Computed values

Calculations on the antipolar o-phase of HfO2 with space group P 2_1/b 2_1/c 2_1/a (Pbca) (epitaxial constraint: polar phase (111), biaxial strain +2%, orientation chosen by lowest energy for this phase) with r2SCAN+rVV10 yield a Q_Bader(Hf), mean of 2.74 e and a Q_Bader(O), mean of -1.37 e. With r2SCAN+rVV10, we obtain for the antipolar o-phase of Hf0.5Zr0.5O2 with space group P 2_1/b 2_1/c 2_1/a (Pbca) (polar-phase (001) in-plane lattice, ε∥ = -1%, this phase in its lowest-energy epitaxial orientation, single quasirandom Hf16Zr16O64 supercell) a Q_Bader(Hf), mean of 2.73 e, a Q_Bader(Zr), mean of 2.69 e and a Q_Bader(O), mean of -1.35 e.